Calculated properties

HSE06 on r2SCAN geometries run on amorphous In-Ga-Zn oxide (In:Ga:Zn = 1:4:1), In atom (bonded to 5 O; 2.84 Å from the defect) at an O vacancy (charge +2; the missing O was bonded to 3 Ga; nearest metals Ga at 1.8 Å, Ga at 2.1 Å, Ga at 2.3 Å, In at 2.8 Å and Ga at 3.3 Å) (remark: such values missed their lab check, which had only other elements; a learned potential made the glass; includes a lasting rearrangement of the glass) finished: ¹¹⁵In NQCC (C_Q) = -99 MHz